With HSE06, we obtain for Cs4CaU3O12 (Im-3m, No. 229) a theoretical E_g (with SOC) of 2.92 eV.
With r²SCAN, we obtain for PbMgZnF6 (P-31c, No. 163) an electron effective mass in the ab plane of 0.64 m_e and an electron effective mass m_e* along the c direction of 0.66 m_e.
Calculations on Ni3Pt (Cmcm, No. 63) with r²SCAN yield an avg. Bader charge (Ni) of 0.19 e and an avg. Bader charge (Pt) of -0.57 e.
With r2SCAN+U, we obtain for Rb2Mn(SO4)2·6H2O (P2_1/c, No. 14) an opposite-spin valence band edge below the VBM of 1.48 eV and an absolute difference between majority- and minority-spin CBM energies of 0.13 eV.